Calculated properties

Crystal & Symmetry & System & Method & Remark & Result \\
\hline
FeCo9 & P-6m2 & - & SevenNet-0 (machine-learned potential) & - & lowest zone-center optical phonon frequency (negative if imaginary) 43.82 cm^-1 \\
CdHgSTe & P3m1 & +0.8% biaxial strain in the (0001) plane & Stillinger-Weber (force field) & - & lowest zone-center optical phonon frequency (negative if imaginary) 55.63 cm^-1 \\
BC2P & P2221 & - & PBE & - & lowest zone-center optical phonon frequency (negative if imaginary) 377.5 cm^-1 \\
MgCdIn4O8 & F-43m & - & MACE-MPA-0 (machine-learned potential) & - & lowest zone-center optical phonon frequency (negative if imaginary) 77.07 cm^-1 \\
Sc2HfNbAg4 & Pmm2 & - & PET-OMat-S (machine-learned potential) & - & lowest zone-center optical phonon frequency (negative if imaginary) 41.89 cm^-1 \\
Ta2PtCu & P4/mmm & - & EAM (force field) & doubtful: it relaxed to a cell whose proportions differ from the given one's by over 8% & lowest zone-center optical phonon frequency (negative if imaginary) 96.38 cm^-1 \\
HfTe2 & P-3m1 & -4.5% uniaxial strain along [1-100] & PBE+D3(BJ) & - & lowest zone-center optical phonon frequency (negative if imaginary) 102.8 cm^-1 \\
SnSiO4 & P2 & - & PBEsol & - & lowest zone-center optical phonon frequency (negative if imaginary) 62.21 cm^-1; average high-frequency dielectric constant 3.258; polarization-averaged long-wavelength refractive index 1.805 \\
PbCdS2O6 & Pm & - & MACE-MPA-0 (machine-learned potential) & - & lowest zone-center optical phonon frequency (negative if imaginary) -76.19 cm^-1 \\
RuPtNi2 & R-3m & - & PET-OMat-S (machine-learned potential) & - & lowest zone-center optical phonon frequency (negative if imaginary) 66.43 cm^-1 \\
Hf2ZrSe6 & P-31m & - & LDA & - & lowest zone-center optical phonon frequency (negative if imaginary) 60.04 cm^-1 \\
sphalerite (zinc sulphide) & - & -3.6% biaxial strain parallel to (001) & LDA & - & lowest zone-center optical phonon frequency (negative if imaginary) 304.5 cm^-1 \\
Cu2O & Pn-3m & +0.75% biaxial strain in the (001) plane & rigid-ion Morse (force field) & - & lowest zone-center optical phonon frequency (negative if imaginary) -41.51 cm^-1 \\
body-centered tetragonal zinc oxide & - & ε = +2% along [001], all other strain components zero & PBE & - & lowest zone-center optical phonon frequency (negative if imaginary) 60.20 cm^-1 \\
RbNaO8I2 & R3m & - & MACE-MPA-0+D3(BJ) (machine-learned potential) & doubtful: it relaxed to a cell whose proportions differ from the given one's by over 8% & lowest zone-center optical phonon frequency (negative if imaginary) -85.41 cm^-1 \\
BN & - & sheet, +1.2% uniaxial strain along a shortest lattice vector & Tersoff (force field) & - & lowest zone-center optical phonon frequency (negative if imaginary) 884.9 cm^-1 \\